{"formula": "LaCo2GeN", "sg": "#63", "xc": "r²SCAN", "bulk modulus K [GPa]": 128}